Computed values

| Formula | Symmetry | System | Theory | Result | lab value |
|---|---|---|---|---|---|
| delafossite RhCuO₂ | - | - | r²SCAN | lattice constant a 3.089 Å; lattice constant c 17.07 Å; density 7.008 g/cm³; mean distance to the nearest neighbour 1.887 Å; shortest distance from Cu to its first shell of neighbours 1.833 Å; longest distance from Cu to its first shell of neighbours 1.833 Å | a = 3.075, c = 17.165 Å (CsCl2I type) |
| Mo₂W | No. 69 | -2% uniaxial strain along [010] | GGA-PBE | lattice constant a 3.190 Å; lattice constant b 4.397 Å; lattice constant c 13.54 Å; density 13.14 g/cm³; mean distance to the nearest neighbour 2.716 Å; shortest distance from W to its first shell of neighbours 2.716 Å | - |